First-principles data

Formula	Case	Method	Remark	Result
the aqueous cleavage of the Si-C bond of SiF3-CH2SiH3 (a cluster model of SiC or SiCO) by F⁻	3 further explicit waters, etchant at 1 mol/L, associative path	ωB97M-V/SMD//B3LYP-D4	this method missed its lab check; no saddle was found, so a constrained structure stands in for it	TS1 electronic energy relative to the free reactants (Si-F bond forms) -24.8 kJ/mol
attack of the F⁻ ion on Si(SiH3)3–Cl (a cluster mimicking halogen-etched silicon) with Si–Cl bond cleavage under aqueous conditions	1 M etchant, 3 more waters treated explicitly, associative channel	ωB97M-V/SMD//B3LYP-D4	this method missed its lab check; no saddle was found, so a constrained structure stands in for it	TS1 electronic energy relative to the free reactants (Si-F bond forms) -31.0 kJ/mol; electronic energy of the second transition state (Si–Cl bond breaking) with respect to the isolated reactants -38.7 kJ/mol
wet-etch step in which aqueous OH⁻ breaks the Ge-H bond of SiGe (modeled as the cluster Ge(SiH3)F2-H)	1 M etchant, 3 more waters treated explicitly, associative channel	ωB97M-V/SMD//B3LYP-D4	this method missed its lab check; no saddle was found, so a constrained structure stands in for it	relative electronic energy of TS1 (Ge–O formation and H transfer, separated reactants set to zero) -27.1 kJ/mol; electronic energy of the second transition state (Ge–H bond breaking) with respect to the isolated reactants 21.4 kJ/mol
Si–O bond cleavage in SiF3-OSiH3 (a cluster model of SiO2) by OH⁻ in aqueous solution	1 M etchant, 3 more waters treated explicitly, associative channel	ωB97M-V/SMD//B3LYP-D4	this method missed its lab check; no saddle was found, so a constrained structure stands in for it	relative electronic energy of TS1 (Si–O formation and H transfer, separated reactants set to zero) -24.8 kJ/mol
the aqueous oxidation of the Ge-H bond of GeF3-H by peracetic acid	3 further explicit waters, etchant at 1 mol/L, multistep oxidation	ωB97M-V/SMD//B3LYP-D4	this method missed its lab check; no saddle was found, so a constrained structure stands in for it	relative electronic energy of TS1 (Ge–O formation and H transfer, separated reactants set to zero) -15.5 kJ/mol
the aqueous cleavage of the Si-O bond of SiF3-OSiH3 (a cluster model of SiO2) by OH⁻ with N(CH3)4⁺	3 further explicit waters, etchant at 1 mol/L, its parts already together, associative path	ωB97M-V/SMD//B3LYP-D4	this method missed its lab check; no saddle was found, so a constrained structure stands in for it	relative electronic energy of TS1 (Si–O formation and H transfer, separated reactants set to zero) -25.0 kJ/mol
aqueous cleavage of the Si-Si bond of Si(OSiH3)2(SiH3)-SiH3 (a cluster model of silicon under its native oxide) by F⁻	1 M etchant, 3 more waters treated explicitly, associative channel	ωB97M-V/SMD//B3LYP-D4	this method missed its lab check; no saddle was found, so a constrained structure stands in for it	TS1 electronic energy relative to the free reactants (Si-F bond forms) 14.7 kJ/mol
the aqueous cleavage of the Si-F bond of SiF3-F by HO2⁻ (keeping its O-O bond)	3 further explicit waters, etchant at 1 mol/L, associative path	ωB97M-V/SMD//B3LYP-D4	this method missed its lab check; no saddle was found, so a constrained structure stands in for it	TS1 electronic energy relative to the free reactants (Si-O bond forms) -19.2 kJ/mol